According to r2SCAN+U, MnGe(SO4)3 (R3c, rhombohedral) has an electron density of states mass of 0.47 m_e, an effective density of conduction states at 300 K of 8.2e+18 per cm³, a distance to the next conduction band of its spin of 2.76 eV, a hole density of states mass of 29 m_e, an effective density of valence states at 300 K of 3.9e+21 per cm³ and a distance to the next valence band of its spin of 0.00 eV.